First-principles data

Fe<sub>5</sub>Rh in C2/m
functional: MACE-MPA-0 (machine-learned potential)
Hill-averaged shear modulus G<sub>H</sub>: 83.39 GPa
Hill-averaged Young's modulus: 218.0 GPa
Poisson's ratio (Voigt–Reuss–Hill average): 0.307
speed of sound (longitudinal, polycrystalline): 5.948 km s⁻¹
polycrystalline shear wave velocity: 3.140 km s⁻¹
θ<sub>D</sub> from elastic constants: 450.3 K

MgRuCuSi in F-43m
functional: SevenNet-0 (machine-learned potential)
Hill-averaged shear modulus G<sub>H</sub>: 25.42 GPa
Hill-averaged Young's modulus: 72.72 GPa
c<sub>11</sub>: 222.3 GPa
c<sub>12</sub>: 149.9 GPa
c<sub>44</sub>: 20.00 GPa
Poisson's ratio (Voigt–Reuss–Hill average): 0.430

BeHg<sub>3</sub>Te<sub>4</sub> in P3m1
functional: GGA-PBEsol
Hill-averaged shear modulus G<sub>H</sub>: 15.54 GPa
Hill-averaged Young's modulus: 41.72 GPa
c<sub>11</sub>: 60.24 GPa
c<sub>12</sub>: 33.75 GPa
c<sub>13</sub>: 30.66 GPa
c<sub>33</sub>: 91.41 GPa

Al<sub>3</sub>Zn<sub>2</sub>Sn in P4/mmm
functional: PET-MAD-S 1.6 (machine-learned potential)
Hill-averaged shear modulus G<sub>H</sub>: 15.61 GPa
Hill-averaged Young's modulus: 43.51 GPa
c<sub>11</sub>: 114.5 GPa
c<sub>12</sub>: 63.00 GPa
c<sub>13</sub>: 47.07 GPa
c<sub>33</sub>: 85.46 GPa

wurtzite aluminium arsenide in P6<sub>3</sub>mc
functional: PET-OMAD-S (machine-learned potential)
Hill-averaged shear modulus G<sub>H</sub>: 35.31 GPa
Hill-averaged Young's modulus: 90.73 GPa
c<sub>11</sub>: 121.8 GPa
c<sub>12</sub>: 52.90 GPa
c<sub>13</sub>: 35.54 GPa
c<sub>33</sub>: 141.2 GPa
experimental value: AlAs (F-43m): shear modulus = 44 GPa, Young's modulus = 116 GPa

CdMg<sub>2</sub>Zn<sub>2</sub>Se<sub>5</sub> in R3m
functional: SevenNet-l3i5 (machine-learned potential)
Hill-averaged shear modulus G<sub>H</sub>: 17.12 GPa
Hill-averaged Young's modulus: 45.83 GPa
c<sub>11</sub>: 74.58 GPa
c<sub>12</sub>: 35.35 GPa
c<sub>13</sub>: 31.06 GPa
c<sub>33</sub>: 82.36 GPa

Mg<sub>3</sub>Y<sub>6</sub>Al<sub>2</sub>In in Immm
functional: PET-OMat-S (machine-learned potential)
Hill-averaged shear modulus G<sub>H</sub>: 32.24 GPa
Hill-averaged Young's modulus: 80.16 GPa
maximum zone-centre phonon frequency ω<sub>max</sub> of the modelled cell: 244.7 cm-1
MgY<sub>2</sub>Al–MgY<sub>2</sub>In mixing energy (Fm-3m endmembers as reference): -0.362 meV atom⁻¹
Poisson's ratio (Voigt–Reuss–Hill average): 0.243
speed of sound (longitudinal, polycrystalline): 4.750 km s⁻¹

AgSbF<sub>4</sub> in P4/mmm
functional: GGA-PBEsol
Hill-averaged shear modulus G<sub>H</sub>: 25.14 GPa
Hill-averaged Young's modulus: 68.66 GPa
c<sub>11</sub>: 139.6 GPa
c<sub>12</sub>: 75.05 GPa
c<sub>13</sub>: 57.48 GPa

Cu<sub>2</sub>CdTiS<sub>2</sub>Se<sub>2</sub> in Fmm2
functional: GGA-PBEsol
Hill-averaged shear modulus G<sub>H</sub>: 16.45 GPa
Hill-averaged Young's modulus: 46.01 GPa
Poisson's ratio (Voigt–Reuss–Hill average): 0.398
speed of sound (longitudinal, polycrystalline): 4.394 km s⁻¹
polycrystalline shear wave velocity: 1.807 km s⁻¹

Pd<sub>9</sub>AgAu<sub>2</sub> in P-3m1
functional: EAM (force field)
Hill-averaged shear modulus G<sub>H</sub>: 42.37 GPa
Hill-averaged Young's modulus: 117.8 GPa
maximum zone-centre phonon frequency ω<sub>max</sub> of the modelled cell: 202.2 cm-1
Pd<sub>3</sub>Ag–Pd<sub>3</sub>Au mixing energy (Pm-3m endmembers as reference): -3.992 meV atom⁻¹
Poisson's ratio (Voigt–Reuss–Hill average): 0.390
speed of sound (longitudinal, polycrystalline): 4.215 km s⁻¹

AgCu<sub>2</sub>Bi in Pmmn
functional: PET-OMat-S (machine-learned potential)
Hill-averaged shear modulus G<sub>H</sub>: 15.09 GPa
Hill-averaged Young's modulus: 42.44 GPa
Poisson's ratio (Voigt–Reuss–Hill average): 0.406
speed of sound (longitudinal, polycrystalline): 3.066 km s⁻¹
polycrystalline shear wave velocity: 1.220 km s⁻¹
θ<sub>D</sub> from elastic constants: 156.5 K

MgCd<sub>2</sub>HgS<sub>4</sub> in I-42m
functional: PET-OMAD-S (machine-learned potential)
Hill-averaged shear modulus G<sub>H</sub>: 16.62 GPa
Hill-averaged Young's modulus: 45.55 GPa
c<sub>11</sub>: 70.21 GPa
c<sub>12</sub>: 52.08 GPa
c<sub>13</sub>: 52.51 GPa
c<sub>33</sub>: 71.96 GPa

Nowotny–Juza lithium zinc nitride
functional: PET-OMat-S+D3(BJ) (machine-learned potential)
Hill-averaged shear modulus G<sub>H</sub>: 91.39 GPa
Hill-averaged Young's modulus: 220.6 GPa
c<sub>11</sub>: 286.1 GPa
c<sub>12</sub>: 45.26 GPa
c<sub>44</sub>: 75.91 GPa
Poisson's ratio (Voigt–Reuss–Hill average): 0.207

MoRhCu in Imm2
functional: PET-OMat-S (machine-learned potential)
Hill-averaged shear modulus G<sub>H</sub>: 92.80 GPa
Hill-averaged Young's modulus: 243.8 GPa
Poisson's ratio (Voigt–Reuss–Hill average): 0.314
speed of sound (longitudinal, polycrystalline): 5.704 km s⁻¹
polycrystalline shear wave velocity: 2.973 km s⁻¹
θ<sub>D</sub> from elastic constants: 412.6 K

K3As in P63/mmc
functional: PET-OMAD-S (machine-learned potential)
Hill-averaged shear modulus G<sub>H</sub>: 6.55 GPa
Hill-averaged Young's modulus: 16.89 GPa
c<sub>11</sub>: 23.63 GPa
c<sub>12</sub>: 11.95 GPa
c<sub>13</sub>: 4.71 GPa
c<sub>33</sub>: 30.29 GPa

ScFe<sub>2</sub>In in Fm-3m
functional: r²SCAN
remark: doubtful
Hill-averaged shear modulus G<sub>H</sub>: 19.48 GPa
Hill-averaged Young's modulus: 54.81 GPa
c<sub>11</sub>: 104.7 GPa
c<sub>12</sub>: 94.77 GPa
c<sub>44</sub>: 44.03 GPa
Poisson's ratio (Voigt–Reuss–Hill average): 0.407

Mg<sub>2</sub>Lu<sub>3</sub>In in P-3m1
functional: MACE-MPA-0 (machine-learned potential)
Hill-averaged shear modulus G<sub>H</sub>: 25.68 GPa
Hill-averaged Young's modulus: 66.22 GPa
c<sub>11</sub>: 99.37 GPa
c<sub>12</sub>: 33.24 GPa
c<sub>13</sub>: 23.69 GPa
c<sub>33</sub>: 111.0 GPa

KHf2N3 in P-3m1
functional: PET-OMAD-S (machine-learned potential)
Hill-averaged shear modulus G<sub>H</sub>: 79.15 GPa
Hill-averaged Young's modulus: 199.9 GPa
c<sub>11</sub>: 325.7 GPa
c<sub>12</sub>: 103.4 GPa
c<sub>13</sub>: 43.16 GPa
c<sub>33</sub>: 257.0 GPa

Sc<sub>2</sub>Ga<sub>2</sub>AlN<sub>5</sub> in R3m
functional: PET-OMat-S (machine-learned potential)
Hill-averaged shear modulus G<sub>H</sub>: 65.95 GPa
Hill-averaged Young's modulus: 172.6 GPa
c<sub>11</sub>: 268.0 GPa
c<sub>12</sub>: 94.44 GPa
c<sub>13</sub>: 81.23 GPa
c<sub>33</sub>: 306.8 GPa

TiWC in Pmn2<sub>1</sub>
functional: GGA-PBEsol
Hill-averaged shear modulus G<sub>H</sub>: 140.2 GPa
Hill-averaged Young's modulus: 357.7 GPa
Poisson's ratio (Voigt–Reuss–Hill average): 0.275
speed of sound (longitudinal, polycrystalline): 6.416 km s⁻¹
polycrystalline shear wave velocity: 3.572 km s⁻¹
θ<sub>D</sub> from elastic constants: 513.4 K

InGa<sub>2</sub>AlSb<sub>4</sub> in P3m1
functional: PET-MAD-S 1.6 (machine-learned potential)
Hill-averaged shear modulus G<sub>H</sub>: 26.23 GPa
Hill-averaged Young's modulus: 66.39 GPa
c<sub>11</sub>: 85.42 GPa
c<sub>12</sub>: 31.46 GPa
c<sub>13</sub>: 22.77 GPa
c<sub>33</sub>: 100.5 GPa

Sc3In3GaN7 in R3m
functional: PET-OMat-S (machine-learned potential)
Hill-averaged shear modulus G<sub>H</sub>: 105.3 GPa
Hill-averaged Young's modulus: 263.8 GPa
c<sub>11</sub>: 332.3 GPa
c<sub>12</sub>: 122.5 GPa
c<sub>13</sub>: 82.97 GPa
c<sub>33</sub>: 359.4 GPa

HfSiC<sub>2</sub> in P6<sub>3</sub>mc
functional: PET-OMAD-S+D3(BJ) (machine-learned potential)
Hill-averaged shear modulus G<sub>H</sub>: 59.11 GPa
Hill-averaged Young's modulus: 159.5 GPa
c<sub>11</sub>: 287.0 GPa
c<sub>12</sub>: 109.3 GPa
c<sub>13</sub>: 130.3 GPa
c<sub>33</sub>: 272.6 GPa

HfTi<sub>3</sub>Rh<sub>4</sub>As<sub>4</sub> in P-43m
functional: PET-OMAD-S (machine-learned potential)
Hill-averaged shear modulus G<sub>H</sub>: 56.71 GPa
Hill-averaged Young's modulus: 151.9 GPa
maximum zone-centre phonon frequency ω<sub>max</sub> of the modelled cell: 275.5 cm-1
TiRhAs–HfRhAs mixing energy (F-43m endmembers as reference): 5.455 meV atom⁻¹
Poisson's ratio (Voigt–Reuss–Hill average): 0.339
speed of sound (longitudinal, polycrystalline): 5.252 km s⁻¹